{"formula": "α-cristobalite SiO₂(101) slab bearing 4.9 single silanols (≡Si-OH) per square nanometer of surface", "case": "band of the C-C stretch of CH bonded to two C and Hf (the higher in wavenumber of 2 such; 2 modes per cell) at the reacting site before the step O-Hf(C5H5)(OH)2* + H2O → O-Hf(OH)3* + CpH (earlier: HfCp(NMe2)3 binds at O-H and loses NMe2 as HNMe2, then H2O replaces the grafted group's NMe2 with OH, releasing HNMe2 (twice)), 1.6 nm² cell", "xc": "r²SCAN+rVV10", "remark": "such values missed their lab check in r2SCAN+rVV10", "intensity-weighted band center in the harmonic approximation [cm⁻¹]": 1387, "harmonic freq. (deuterated, H → D) [cm⁻¹]": 1357}